When a free-standing 0.57 nm diameter [10-10] nanowire of TaN (P-6m2) (12 atoms per repeat, as Ta6N6, in a competing nonmagnetic state) is calculated with r2SCAN meta-GGA (remark: not relaxed again in its lowest spin state; the magnetic state may be spurious), the relative energy per 12-atom cell (above its spin state with moments of up to 0.09 μB that sum to 0.01 μB) is 0.011 eV. When a C atom (bonded to H, 2 C and Ru; one of 9 alike) of intact adsorbed RuCp2 on O-covered Ir(111) (0.25 ML, fcc sites, 2×2) (coverage 0.98 per nm²) is calculated with r2SCAN ΔSCF on r2SCAN+rVV10 geometries (remark: its lab check passed, but had no case like this; partly dissociated, with a bond stretched by over 18%; the hole is probably overscreened in this small cell), the core-level C 1s binding energy (from the Fermi level, calibrated to one measured line) is 285.17 eV. We ran r2SCAN meta-GGA on an O vacancy holding one H (charge 0; with one electron trapped on metals) in amorphous indium gallium zinc oxide with an atomic ratio of In:Ga:Zn = 2:1:3 (remark: not checked against measurements; a learned potential made the glass; such forms are almost never the stable ones; most sites may ionize in a larger cell) and found that its standard deviation of the whole ESR pattern from In, Ga and H hyperfine splittings (mean over 6 sites) is 254.7 mT, its standard deviation of the whole ESR pattern from In, Ga and H hyperfine splittings (lowest of 6 sites) is 65.3 mT, its standard deviation of the whole ESR pattern from In, Ga and H hyperfine splittings (highest of 6 sites) is 519.3 mT and its scatter (1σ) of the standard deviation of the whole ESR pattern from In, Ga and H hyperfine splittings (over 6 sites) is 155.4 mT. We ran transition-state theory on rev-vdW-DF2//r2SCAN+rVV10 on the reaction Ru(chd)(CO)2* + H2 → RuH(CO)2(chd·H)* on amorphous SiO2 with 4.1 OH per nm², carrying the product of Ru(chd)(CO)3 → Ru(chd)(CO)2* + CO (1.45 nm² cell, gas at 10 Pa) (remark: not checked against measurements; one patch of a glass that a learned potential made; the precursor's own reaction is doubtful; the slab has a lower form; with estimated vibrations) and found that its log10 of the rate constant of the reaction from the adsorbed state in s⁻¹ (250 °C) is -3.9. We ran r2SCAN+rVV10//rev-vdW-DF2 on NH3(a) → NH2(a) + H(a) on the Mo(321) facet (remark: the same calculation in rev-vdW-DF2 missed its lab check) and found that its activation barrier from the adsorbed reactant is 0.62 eV and its energy of the transition state relative to the gas-phase reactant is -0.67 eV. We ran r2SCAN+rVV10 on rescaled rev-vdW-DF2 geometries on W_Pd in Pd(100) (site depth 3.9 Å) (remark: the same calculation in rev-vdW-DF2 missed its lab check on pure metals) and found that its substitution energy (W taken from solid W, Pd returned to solid Pd) is -1.43 eV. We ran transition-state theory on rev-vdW-DF2//r2SCAN+rVV10 on the reaction [C6H6N]* + HfI4 → I* + [C6H6N]HfI3 at a full inhibitor layer of aniline (bound by aniline + OH* → C6H6N* + H2O; 4.2 per nm²), less one molecule per cell, on amorphous HfO2 with 6.7 OH per 100 Å² of surface (1.19 nm² cell, gas at 10 Pa) (remark: not checked against measurements; from a constrained structure, not a true saddle; in the adsorbed product the ligand only bridges to the surface; one patch of a glass that a learned potential made; the constraint may raise the top; with estimated vibrations) and found that its log10 of the net rate per site in s⁻¹, ignoring competing reactions (150 °C) is -6.8, its log10 of the net rate per site in s⁻¹, ignoring competing reactions (250 °C) is -5.9 and its log10 of the net rate per site in s⁻¹, ignoring competing reactions (350 °C) is -5.2. We ran r2SCAN + T-matrix and Boltzmann transport on Bi on Al's site in wurtzite AlN (P63mc) (charge +2, no free-carrier scattering, 1e20 defects/cm³) (remark: this method missed its lab check on dopants that give free carriers; the defect's scattering is probably a little low) and found that its lattice thermal conductivity at 300 K (perpendicular to c) is 104 W/(m K) and its lattice thermal conductivity at 300 K (along c) is 108 W/(m K). We ran RPBE on O diffusion along the coincidence interface of Rh(111) with O-terminated α-quartz SiO2(0001) (matched at 13:4 surface cells, rotated by 13.9°, SiO2 strained by -1.5% and -1.5%) (remark: the same calculation in r2SCAN missed its lab check; an idealized interface) and found that its segregation energy from its most stable site in bulk Rh (negative if bound) is -2.10 eV. We ran ωB97X-D3(BJ) on gaseous VH4⁻ (triplet, anion of: vanadium tetrahydride) and found that its V-H distance (center to ligand) is 1.737 Å, its smallest H-V-H angle is 109 degrees and its largest H-V-H angle is 110 degrees. We ran HSE06 hybrid DFT on Mo on B's site in Al7BN8 (Cm) (an ordered alloy) and found that its distance from the Mo atom to its nearest neighbour, N (charge +3) is 1.85 Å, its displacement of the Mo atom from the lattice site (charge +3) is 0.12 Å, its distance from the Mo atom to its nearest neighbour, N (charge +2) is 1.89 Å, its displacement of the Mo atom from the lattice site (charge +2) is 0.19 Å, its distance from the Mo atom to its nearest neighbour, N (charge +1) is 1.98 Å and its displacement of the Mo atom from the lattice site (charge +1) is 0.27 Å. We ran HSE06 + transition-state theory with a kT/h prefactor on a Si dangling bond (backed by two O and one Si) near the interface of SiO2 on Si(110) (1.4 Å into the amorphous SiO2 from interface 1, total charge +1, reaction: Si-H + H on an anion → bare Si + H2) (remark: one path at one site in one model; this method missed its lab check) and found that its log10 of the zero-point-corrected forward rate per second (at 125 °C) is 9.1, its log10 of the zero-point-corrected forward rate per second (at 400 °C) is 10.9, its log10 of the zero-point-corrected reverse rate per second (at 125 °C) is 9.0 and its log10 of the zero-point-corrected reverse rate per second (at 400 °C) is 10.8. We ran PBE0-D3(BJ)//ωB97X-D3(BJ) on the gas-phase dissociative electron attachment e⁻ + SnCl2(NMe2)2 → SnCl(NMe2)2 + Cl⁻ (remark: not checked against measurements) and found that its thermochemical threshold energy at 0 K is 0.03 eV. When iron grain-boundary diffusion along the CSL Σ5 (210)[001] symmetric tilt boundary in face-centred cubic copper is calculated with DFT (PBEsol) (remark: the same calculation in r2SCAN missed its lab check; may depend on the cell's width), the activation energy including any defect formation (along [001]) is 0.86 eV, the activation energy including any defect formation (along [1-20]) is 0.87 eV, the activation energy in the easiest direction minus the bulk's is -1.31 eV and the activation energy in the easiest direction minus the bulk's, plus the segregation energy is -1.34 eV. We ran rev-vdW-DF2 on Al(C2H5)3F* + TaF4* → Al(C2H5)2F* + Ta(C2H5)F4* on Al3Ta(110) (Al termination) (remark: this method missed its lab check; the saddle is only one stage's, and another may be higher; DFT didn't follow the whole path) and found that its activation barrier from the separately adsorbed reactants is 0.66 eV. We ran DFT (PBEsol) on the band of the symmetric B-H stretch of BH2 bonded to two Ge (one mode per cell) at the reacting site after the step BH3(g) + H* → BH2* + H2(g) (at a surface Ge atom next to Ge) on H-terminated Si(001)-(2×1) (2.4 nm² cell) (remark: not checked against measurements; the product may have lower forms) and found that its infrared intensity (per cell, field normal to the surface) is 15 km/mol. When the wet-etch step in which aqueous HF2⁻ breaks the Si-O bond of SiF2-O in a SiF2O(SiH2O) ring model of strained SiO2 (3 further explicit waters, etchant at 1 mol/L, associative path) is calculated with LC-ωPBE-D3(BJ)/SMD//B3LYP-D4 (remark: this method missed its lab check; the change with temperature is unreliable), the log10 of the Eyring rate per bond in s⁻¹ (80 °C, 1 mol/L of etchant) is 6.7. We ran r2SCAN+rVV10 on the reaction O-H* + SnI4 → O-SnI3* + HI (first ligand exchange) on hydroxylated rutile-SnO2(110) carrying 4.7 terminal OH nm⁻² and 4.7 bridging OH nm⁻² (1.29 nm² cell) (remark: other bonds change too; sensitive to the slab's thickness) and found that its zero-point correction to the reaction energy (from the separated reactants to the separated products) is -0.16 eV. We ran rev-vdW-DF2//r2SCAN+rVV10 on the reaction HfCl4 → HfCl3* + Cl* at a full inhibitor layer of 1-hexyne (bound by BuCCH → C6H9* + ½ H2; 6.3 per nm²), less one molecule per cell, on clean Ru(0001) (1.57 nm² cell) (remark: not checked against measurements) and found that its reaction energy (from the separated reactants to the adsorbed products) is 1.06 eV. When a Zn atom (neighbours O at 1.88, 1.90 and 1.99 Å; nearest metal Zn at 2.75 Å; 2.03 Å from the defect) at an O vacancy (charge +1; the missing O was bonded to 2 In and 2 Zn; nearest metals In at 2.0 Å, Zn at 2.0 Å, In at 2.5 Å, Zn at 2.6 Å and Zn at 3.5 Å) in amorphous indium gallium zinc oxide with an atomic ratio of In:Ga:Zn = 1:1:2 is calculated with HSE06 on r2SCAN geometries (remark: not checked against measurements; a learned potential made the glass; the isotropic part lacks core polarization; this form is never the stable one in HSE06), the isotropic ⁶⁷Zn hyperfine coupling is -8.2 MHz, the principal ⁶⁷Zn hyperfine value (smallest in size) is 0.3 MHz, the principal ⁶⁷Zn hyperfine value (middle in size) is -10.1 MHz and the principal ⁶⁷Zn hyperfine value (largest in size) is -14.8 MHz. We ran ωB97M-V//ωB97X-D3(BJ) on the gas-phase silylation Pt(acac)2 + SiH4 → Pt(SiH3)(acac) + Hacac (Hacac: acetylacetone (enol), acac: acetylacetonate) (remark: not checked against measurements; a far lower saddle may exist) and found that its transition-state enthalpy at 298 K (relative to the separated reactants, singlet path, step 2 of 2) is 54.0 kJ/mol. We ran scalar-relativistic MP2 on the S + Co system (two neutral atoms in free space) (lowest electronic state found, relative to the separate atoms) (remark: not checked against measurements) and found that its interaction energy (0.6 Å apart) is 482.7 eV, its interaction energy (0.7 Å apart) is 273.3 eV, its interaction energy (0.8 Å apart) is 151.7 eV, its interaction energy (0.9 Å apart) is 86.78 eV, its interaction energy (1 Å apart) is 51.18 eV and its interaction energy (1.1 Å apart) is 30.45 eV. When polar orthorhombic (Pca21) ZrO2 with Ce on 6.25% of the cation sites (clamped to the polar phase's (111) plane at -2% biaxial strain, in its own lowest orientation, one quasi-random Zr30Ce2O64 cell) is calculated with r2SCAN+rVV10, the mean Bader charge of Ce is 2.41 e, the mean Bader charge of Zr is 2.69 e and the mean Bader charge of O is -1.33 e. When the silyl-transfer reaction ZrCl4 + SiH4 → Zr(SiH3)Cl3 + HCl in the gas phase is calculated with transition-state theory with Eckart tunneling on PBE0-D3(BJ)//ωB97X-D3(BJ) (remark: not checked against measurements), the log10 of the rate constant in cm³ molecule⁻¹ s⁻¹ (100 °C, high-pressure limit) is -37.4, the log10 of the rate constant in cm³ molecule⁻¹ s⁻¹ (200 °C, high-pressure limit) is -32.0, the log10 of the rate constant in cm³ molecule⁻¹ s⁻¹ (300 °C, high-pressure limit) is -28.4 and the log10 of the rate constant in cm³ molecule⁻¹ s⁻¹ (400 °C, high-pressure limit) is -25.9. We ran optB86b-vdW on r2SCAN geometries on Nb vacancy (Va(Nb)) diffusion in NNb2 (P-31m) (self-diffusion) (remark: not checked against measurements; activation energies built on it missed their lab check) and found that its migration barrier (within the (001) plane) is 3.09 eV and its upper bound on the migration barrier (in all three dimensions) is 3.66 eV. When the reaction [C6H5N]H* + CoCp2 → [C6H5N]Co(C5H5)* + CpH (CoCp2 = bis(cyclopentadienyl)cobalt) at a full inhibitor layer of aniline (bound by aniline → C6H6N* + ½ H2; 2.0 per nm²), less one molecule per cell, on clean Co(0001) (1.47 nm² cell, gas at 10 Pa) is calculated with transition-state theory on rev-vdW-DF2//r2SCAN+rVV10 (remark: not checked against measurements; a structure isn't fully relaxed; from a constrained structure, not a true saddle; with estimated vibrations), the log10 of the rate constant of the reaction from the adsorbed state in s⁻¹ (250 °C) is -15.9. We ran ωB97M-V//r2SCAN+rVV10 on the reaction O-[C3H9Si]* + MoO2Cl2 → O-MoO2Cl* + [C3H9Si]Cl at a full inhibitor layer of (dimethylamino)trimethylsilane (bound by SiMe3(NMe2) + H* → SiC3H9* + C2H7N; 3.4 per nm²), less one molecule per cell, on amorphous InGaZnO4 with 6.9 OH per 100 Å² of surface (1.16 nm² cell) (remark: not checked against measurements; an unconfirmed saddle; one patch of a glass that a learned potential made; other bonds change too; the slab has a lower form) and found that its transition-state energy (relative to the separated reactants) is 0.48 eV and its activation barrier (from the adsorbed state) is 1.87 eV. When a surface N atom (bonded to 2 H and Si, and to Cl of the adsorbate; level with the adsorbate-free surface's top heavy atom) beside intact adsorbed ClF3 on β-Si3N4(0001) with 6.0 NH2 and 6.0 NH per nm² (coverage 0.67 per nm²) is calculated with PBEsol ΔSCF on r2SCAN+rVV10 geometries (remark: its lab check passed, but had no case like this; at best metastable, as a reacted form is lower), the core-level N 1s binding energy (from the vacuum level of the adsorbate-free surface, calibrated to one measured line) is 403.48 eV and the core-level N 1s binding-energy shift (relative to the substrate's own line) is 2.93 eV. We ran r2SCAN+rVV10 with PBEsol's Born charges and ε∞ on a (100)-oriented TiO2/GeO2 superlattice in the rutile structure (1 and 3 cation planes in turn, stress-free, space group P2/m, the ideal rutile cell's axes, single domain at 0 K and fixed strain) (remark: this method missed its lab check; undoped rutile TiO2 comes out much too soft) and found that its lowest principal static permittivity is 17.6, its middle principal static permittivity is 21.3 and its highest principal static permittivity is 52.1. We ran transition-state theory on rev-vdW-DF2//r2SCAN+rVV10 (no better than guessing on published processes) on the initial uptake of HfCl4 after the inhibitor acetic acid (100 Pa; a layer with a one-molecule gap in each cell wherever it stays) on amorphous Si3N4 film surface (4.3 NH2/nm² and 4.3 NH/nm²) against amorphous SiO2 film surface (4.1 OH/nm²) (precursor at 10 Pa) (remark: this method missed its lab check on sticking probabilities; first steps on ideal surfaces, not a film's selectivity; one patch of a glass that a learned potential made; the slab has a lower form; this approach missed its lab check on selectivity; uptake on Si3N4 may be too high; uptake on SiO2 may be too low) and found that its log10 of the uptake rate on Si3N4 over that on SiO2 (150 °C) is 1.4. When a surface Ge atom (bonded to 4 Ge; 1.3 Å below the surface's top heavy atom; one of 8 alike) of H-terminated Ge(100)-(2×1) (one H per dimer atom) is calculated with PBEsol ΔSCF on r2SCAN+rVV10 geometries (remark: a 3p hole stands in for the 3d one), the core-level Ge 3d5/2 binding energy (from the vacuum level, calibrated to one measured line) is 33.70 eV and the core-level Ge 3d5/2 binding-energy shift (relative to the substrate's own line) is 0.00 eV. When the gas-phase dissociative ionization e⁻ + SnF4(PMe3) → SnF3(PMe3) + F⁺ + 2 e⁻ is calculated with B2GP-PLYP-D3(BJ)//ωB97X-D3(BJ) (remark: not checked against measurements), the thermochemical threshold energy at 0 K is 22.24 eV.